Computed values

Compound  Space group  Case  Theory  Remark  Density of states within about 0.4 eV of the Fermi level [states/eV per atom]
fluorite-type CoSi2  Fm-3m  Ni substituting for Co, 1 in 8  PBEsol  -  0.321
Sn5C3  No. 215  silicon dopant on a carbon site, doped with 16.7% silicon  r2SCAN  -  0.247
LaAgSb2  No. 129  bismuth dopant on an antimony site (4-fold site), doped with 12.5% bismuth  PBEsol  -  0.350
HfAl  No. 187  -  WC  -  0.933
RuCuAl2  No. 123  neutral ruthenium-on-copper antisite defect, 32-atom supercell  PBE  -  0.288
AlGa3As4  No. 221  -  r2SCAN  -  0.467
MoNbS2Se2  No. 156  neutral niobium-on-molybdenum antisite defect, 24-atom supercell  PBEsol+D3(BJ)-ATM+SOC  doubtful  0.507
MoN  P63/mmc  neutral N vacancy, under -0.8% of biaxial strain in the (0001) plane, 32-atom cell  PBEsol  -  0.414